Computed values

SCAN+rVV10 gives a neutral hydrogen interstitial defect in Ge7Si7C2 [Cm] (32-atom simulation cell, with respect to the elemental phases) (remark: doubtful: it includes the strain energy of another functional's geometry) a defect formation enthalpy ΔHf of 0.19 eV.
MS-B86bl gives a niobium substitutional on germanium in Ag2GeTe3 [Cc] (1/6 substitution) (remark: doubtful: the moment doesn't fit the electron count, so bands are partly filled on this k-mesh) a net spin magnetisation per cell of 0.750 μB and a largest single-site spin moment (m_max) of 0.480 μB.
mBEEF predicts that Y3Co2Zn [P4/mmm] has a density of states within about 0.2 eV of the Fermi energy of 0.605 states/eV per atom, a spin polarization ratio near the Fermi energy of 6.22 % and a largest single-site spin moment (m_max) of 1.361 μB.
PBEsol predicts that a (001)-cut slab of Ti2Co7 (~12 Å thick, outermost Co replaced by Ni) has a workfunction of 4.97 eV.
r²SCAN predicts that a neutral vacancy on the zirconium sublattice in CsUZrTe5 [Pmma] (32-atom simulation cell, with respect to the elemental phases) (remark: doubtful) has a defect formation enthalpy ΔHf of 3.77 eV.
LDA gives the NbNi(110) surface [P4/mmm] (7.6-Å-thick slab) (remark: doubtful: it includes the strain energy of another functional's geometry) an E_surf of 2.66 J/m².
r²SCAN predicts that a cobalt substitutional on aluminum (11-fold site) in IrAl3 [P63/mmc] (16.7% Co doping) has an a-axis length of 4.133 Å, a lattice constant c of 7.842 Å, a mean distance between the dopant and its 11 nearest neighbours of 2.652 Å and a change in average atomic volume of -5.148 %.
SOGGA predicts that a cadmium substitutional on aluminum in YPd2Al [P63/mmc] (1/8 substitution) has a density of states within about 0.4 eV of the Fermi energy of 0.537 states/eV per atom.